As measured, SnS2 (P-3m1) has a formation enthalpy of -154 kJ/mol (298 K). At the HSE06+D3 level, stannic sulfide (SnS₂) [Fdd2, no. 43] shows a formation energy of -0.4 eV/atom.
At the r2SCAN level, Ta₃Mg₅N₈ [R3̄m, no. 166] shows a formation energy of -1.3 eV/atom.